With hybrid DFT (HSE06), we obtain for cubic Al3Mn5 [Im-3m, No. 229] a calculated band gap of 0.0 eV.
Calculations on orthorhombic ordered PbSe0.5Te0.5 [Pmm2, No. 25] (+1.6% uniaxial strain along [010]) with DFT (LDA) yield a lowest Γ-point phonon frequency excluding acoustic modes (imaginary reported as negative) of -49.23 cm⁻¹.